DFT results

When a (100)-oriented surface of LaRhAgGa2 [P4/nmm] (8.6 Å thick film) is calculated with HSE06, the computed bandgap energy is 0.00 eV.
When a (010)-oriented surface of ordered Mg0.5Cd0.5S0.5Se0.5 [Cm] (4.2 Å thick film) is calculated with HISS (remark: doubtful: it includes the strain energy of another functional's geometry), the surface energy per unit area is 0.39 J m⁻².
When a (100)-oriented surface of Cs2UO4 [I4/mmm] (6.5 Å thick film) is calculated with HSE06, the computed bandgap energy is 2.37 eV.
When Hf5Pd3 [P4/mmm] is calculated with MACE-MPA-0 (machine-learned potential), the formation energy per atom is -0.55 eV per atom.
When BiF3 [P-3c1] is calculated with HSE06, the formation energy per atom is -2.41 eV per atom. Experiment gives BiF3 (phase not stated) a formation enthalpy of -900 kJ/mol (298 K).
When the (100) surface of beta-ZrSi [Cmcm] (5.6 Å film) is calculated with r2SCAN, the surface energy per unit area is 2.38 J m⁻².
We ran r2SCAN on BaPt2Cu3 [P6/mmm] and found that its density of states within about 0.4 eV of the Fermi energy is 0.365 states/eV per atom, its G_VRH is 43.93 GPa, its polycrystalline Young's modulus (Hill) is 116.5 GPa, its stiffness matrix element C11 is 144.0 GPa, its stiffness matrix element C12 is 78.82 GPa and its stiffness matrix element C13 is 90.65 GPa.
When the (110) surface of Ba4CaAg [P4/mmm] (11.6 Å film) is calculated with PBEsol, the density of states within about 0.2 eV of the Fermi energy is 1.372 states/eV per atom.
When Pd5Sn [C2/m] is calculated with r2SCAN, the shortest interatomic distance is 2.769 Å.
When CdIn2SnAs4 [I-42m] is calculated with PBEsol, the G_VRH is 25.16 GPa, the polycrystalline Young's modulus (Hill) is 65.54 GPa, the stiffness matrix element C11 is 76.96 GPa, the stiffness matrix element C12 is 44.50 GPa, the stiffness matrix element C13 is 44.48 GPa and the stiffness matrix element C33 is 76.32 GPa.
When a (100)-oriented surface of KGeNO [Pca21] (8.6 Å thick film) is calculated with HISS+SOC, the CBM depth below vacuum is 1.63 eV.
When the (10-10) surface of Ti3Ir2In3 [P-62m] (19.0 Å film) is calculated with PBEsol, the E_vac − E_F is 4.22 eV.
We ran rev-vdW-DF2 on a 2D sheet of TeS2 [C2] (thickness of 2 layers) and found that its computed minimum direct band gap is 1.826 eV.
We ran PBEsol on an Al-for-Pb substitution (Al_Pb) (site 2 of 4) in Pb4SnSe4Te [Cm] (1 of 12 replaced) and found that its ΔE_sub is 0.41 eV.
We ran PBEsol on As substituting for Sn in D019 Ti3Sn [P63/mmc] (1 in 6) and found that its density of states within about 0.4 eV of the Fermi energy is 1.183 states/eV per atom.
When CuRhSnSe4 [Imma] is calculated with TASK, the computed largest eigenvalue gap in the neighborhood of the Fermi level is 0.653 eV and the computed E_LUMO − E_HOMO is 0.653 eV.
We ran PBEsol+DMFT on a (101)-oriented surface of Mn8Co [I4/mmm] (6.2 Å thick film) and found that its largest persistent d-electron local moment in the paramagnet is 3.035 μB and its largest instantaneous d-shell moment m_inst is 3.346 μB.
When YRhPO [P4/nmm] is calculated with MS-B86bl, the density of states within about 0.2 eV of the Fermi energy is 0.467 states/eV per atom.
When a Si-for-Al substitution (Si_Al) in RhGa4Al [I4/mcm] (1 of 4 replaced) is calculated with optB88-vdW (remark: doubtful), the density of states within about 0.4 eV of the Fermi energy is 0.331 states/eV per atom.
We ran HISS on the neutral Al vacancy (V_Al) in Y3Cu2Al [P4/mmm] (24-atom supercell) and found that its density of states within about 0.4 eV of the Fermi energy is 0.548 states/eV per atom.
We ran DD-RSH-CAM on neutral Te on the S site (Te_S) in Pb6S2Se3Te [P-3m1] (48-atom supercell) and found that its computed largest eigenvalue gap in the neighborhood of the Fermi level is 0.574 eV and its computed E_LUMO − E_HOMO is 0.574 eV.
We ran r2SCAN+SOC on the (100) surface of SrLa2S2F4 [I4/mmm] (6.0 Å film) and found that its ionization potential (IP) is 4.55 eV.
We ran r2SCAN-L on Ag10AlCd [C2/m] (remark: doubtful: it includes the strain energy of another functional's geometry) and found that its energy of mixing ΔE_mix (reference states: Ag5Al and Ag5Cd, both in space group C2/m) is 1.354 meV per atom.
We ran BEEF-vdW on neutral Rb on the Ag site (Rb_Ag) in Rb2AgCrCl6 [Fm-3m] (40-atom supercell) and found that its total spin magnetic moment of the cell is 12 μB and its maximum local spin moment is 2.912 μB.